MACE-MPA-0 (machine-learned potential) gives the (112̄0) surface of CoFe₃Ni₃ (R3m) (t_film = 4.9 Å) a surface energy per unit area of 2.34 J m-2.